GeC (#8) | PBEsol | lattice parameter a: 10.12 angstrom | lattice constant b: 2.936 angstrom | unit-cell parameter c: 6.897 angstrom | density: 5.716 g cm⁻³ | ⟨d$_{NN}$⟩: 1.851 angstrom | conventional unit-cell parameter β: 106.3 degrees
TaW2 (Fmmm), -0.75% biaxial strain in the (001) plane | PBE | lattice parameter a: 3.192 angstrom | lattice constant b: 4.539 angstrom | unit-cell parameter c: 13.72 angstrom | density: 18.33 g cm⁻³ | ⟨d$_{NN}$⟩: 2.747 angstrom | shortest center-to-vertex distance in the Ta coordination polyhedron: 2.775 angstrom
FeCo$_{2}$NiB$_{2}$ (#8), biaxially strained by -1% in the (010) plane | PBEsol | lattice parameter a: 6.859 angstrom | lattice constant b: 4.219 angstrom | unit-cell parameter c: 4.888 angstrom | density: 8.364 g cm⁻³ | ⟨d$_{NN}$⟩: 2.092 angstrom | shortest center-to-vertex distance in the B coordination polyhedron: 2.082 angstrom
Ga3AlO6 (Cm), at 10 GPa | PBE | lattice parameter a: 11.99 angstrom | lattice constant b: 2.989 angstrom | unit-cell parameter c: 5.760 angstrom | density: 5.503 g cm⁻³ | ⟨d$_{NN}$⟩: 1.849 angstrom | shortest center-to-vertex distance in the Ga coordination polyhedron: 1.828 angstrom
AuAlCl$_{4}$ (#12), under 3 GPa pressure | PBE+D3(BJ) | lattice parameter a: 11.00 angstrom | lattice constant b: 3.379 angstrom | unit-cell parameter c: 6.801 angstrom | density: 4.964 g cm⁻³ | ⟨d$_{NN}$⟩: 2.375 angstrom | shortest center-to-vertex distance in the Al coordination polyhedron: 2.283 angstrom
Ba3MgMnO6 (R-3c) | PBE+U | lattice parameter a: 10.22 angstrom | unit-cell parameter c: 11.13 angstrom
NaFe$_{2}$F$_{7}$ (#65) | PBE+U | lattice parameter a: 6.405 angstrom | lattice constant b: 10.25 angstrom | unit-cell parameter c: 3.875 angstrom
Fe$_{3}$Co$_{3}$Pd$_{2}$Ni$_{4}$ (#8), +1.2% [100] uniaxial strain | PBEsol | lattice parameter a: 4.417 angstrom | lattice constant b: 7.550 angstrom | unit-cell parameter c: 8.372 angstrom | density: 9.574 g cm⁻³ | ⟨d$_{NN}$⟩: 2.477 angstrom | shortest center-to-vertex distance in the Ni coordination polyhedron: 2.460 angstrom
Ga$_{3}$B$_{2}$As$_{4}$Sb (#160), biaxially strained by -1% in the (0001) plane | PBE | lattice parameter a: 3.832 angstrom | unit-cell parameter c: 48.30 angstrom | density: 5.289 g cm⁻³ | ⟨d$_{NN}$⟩: 2.283 angstrom | shortest center-to-vertex distance in the B coordination polyhedron: 2.084 angstrom | longest B bond length in the first coordination shell: 2.300 angstrom
Cu$_{2}$AlGaO$_{4}$ (#164), biaxially strained by -2% in the (0001) plane | PBE | lattice parameter a: 2.889 angstrom | unit-cell parameter c: 11.58 angstrom | density: 5.709 g cm⁻³ | ⟨d$_{NN}$⟩: 1.896 angstrom | shortest center-to-vertex distance in the Al coordination polyhedron: 1.929 angstrom | longest Al bond length in the first coordination shell: 1.929 angstrom
BaPbZr2O6 (Pmm2), +3% biaxial strain in the (100) plane | PBEsol | lattice parameter a: 4.082 angstrom | lattice constant b: 8.560 angstrom | unit-cell parameter c: 4.322 angstrom | density: 6.850 g cm⁻³ | ⟨d$_{NN}$⟩: 2.172 angstrom | shortest center-to-vertex distance in the O coordination polyhedron: 1.984 angstrom
NbWCN (P3m1), +2.4% biaxial strain in the (0001) plane | PBE | lattice parameter a: 3.034 angstrom | unit-cell parameter c: 17.05 angstrom | density: 11.10 g cm⁻³ | ⟨d$_{NN}$⟩: 2.216 angstrom | shortest center-to-vertex distance in the N coordination polyhedron: 2.183 angstrom | longest N bond length in the first coordination shell: 2.351 angstrom
Ag$_{6}$GaSn (#25), biaxially strained by +3% in the (001) plane | PBEsol | lattice parameter a: 4.824 angstrom | lattice constant b: 6.026 angstrom | unit-cell parameter c: 4.883 angstrom | density: 9.776 g cm⁻³ | ⟨d$_{NN}$⟩: 2.830 angstrom | shortest center-to-vertex distance in the Sn coordination polyhedron: 2.871 angstrom
W$_{2}$MoReS$_{8}$ (#187), under 2 GPa pressure | r²SCAN+D3(BJ) | lattice parameter a: 3.158 angstrom | unit-cell parameter c: 23.96 angstrom | density: 7.273 g cm⁻³ | ⟨d$_{NN}$⟩: 2.394 angstrom | shortest center-to-vertex distance in the W coordination polyhedron: 2.400 angstrom | longest W bond length in the first coordination shell: 2.401 angstrom
FeCoPtNi (#47), biaxially strained by +1.6% in the (001) plane | PBE | lattice parameter a: 3.699 angstrom | lattice constant b: 3.714 angstrom | unit-cell parameter c: 3.683 angstrom | density: 12.10 g cm⁻³ | ⟨d$_{NN}$⟩: 2.610 angstrom | shortest center-to-vertex distance in the Pt coordination polyhedron: 2.610 angstrom
RbBe2BO3F2 (R32) | PBE | lattice parameter a: 4.475 angstrom | unit-cell parameter c: 20.52 angstrom | density: 2.804 g cm⁻³ | ⟨d$_{NN}$⟩: 1.624 angstrom; vs measured: a = 4.434, c = 19.758 Å (R32, single crystal, X-ray diffraction)
HfAgGe (#139) | PBEsol | lattice parameter a: 3.843 angstrom | unit-cell parameter c: 14.26 angstrom | density: 11.32 g cm⁻³ | ⟨d$_{NN}$⟩: 2.689 angstrom
SmPr$_{2}$Ni$_{4}$Sn$_{4}$ (#71) | PBE | lattice parameter a: 4.522 angstrom | lattice constant b: 7.008 angstrom | unit-cell parameter c: 14.65 angstrom
Ba$_{2}$Sn (#62), +4.5% [001] uniaxial strain | PBE | lattice parameter a: 8.680 angstrom | lattice constant b: 5.627 angstrom | unit-cell parameter c: 11.20 angstrom | density: 4.778 g cm⁻³ | ⟨d$_{NN}$⟩: 3.625 angstrom | shortest center-to-vertex distance in the Ba coordination polyhedron: 3.583 angstrom
Sn$_{7}$ZnO$_{8}$ (#25) | r²SCAN+D3(BJ) | lattice parameter a: 3.814 angstrom | lattice constant b: 7.562 angstrom | unit-cell parameter c: 9.521 angstrom | density: 6.194 g cm⁻³ | ⟨d$_{NN}$⟩: 2.158 angstrom | shortest center-to-vertex distance in the O coordination polyhedron: 1.994 angstrom
GeBi$_{3}$SbTe$_{7}$ (#156), biaxially strained by -1.5% in the (0001) plane | rVV10 | lattice parameter a: 4.372 angstrom | unit-cell parameter c: 24.56 angstrom | density: 7.004 g cm⁻³ | ⟨d$_{NN}$⟩: 3.094 angstrom | shortest center-to-vertex distance in the Ge coordination polyhedron: 3.047 angstrom | longest Ge bond length in the first coordination shell: 3.055 angstrom
Zr$_{2}$CSi (#59) | r2SCAN | lattice parameter a: 3.325 angstrom | lattice constant b: 5.167 angstrom | unit-cell parameter c: 7.576 angstrom | density: 5.677 g cm⁻³ | ⟨d$_{NN}$⟩: 2.382 angstrom
high quartz (SiO$_{2}$), biaxially strained by -1.6% in the (0001) plane | PBEsol | lattice parameter a: 5.005 angstrom | unit-cell parameter c: 5.672 angstrom | density: 2.433 g cm⁻³ | ⟨d$_{NN}$⟩: 1.613 angstrom | shortest center-to-vertex distance in the Si coordination polyhedron: 1.613 angstrom | longest Si bond length in the first coordination shell: 1.613 angstrom; vs measured: unstrained SiO2 (β-quartz, P6222): a = 5.01, c = 5.47 Å (high-temperature phase), density 2533 kg/m³ (high-temperature phase)
GaAlNAs (#25), -0.75% [100] uniaxial strain | r2SCAN | lattice parameter a: 3.512 angstrom | lattice constant b: 3.620 angstrom | unit-cell parameter c: 5.034 angstrom | density: 4.817 g cm⁻³ | ⟨d$_{NN}$⟩: 2.093 angstrom | shortest center-to-vertex distance in the As coordination polyhedron: 2.349 angstrom